formula & space group & case & theory & remark & surface energy [J/m2] \\
\hline
(11-20)-oriented NaCuBrI surface & P3m1, no. 156 & film thickness 4.3 Å & BEEF-vdW & doubtful: it includes the strain energy of another functional's geometry & 0.14 \\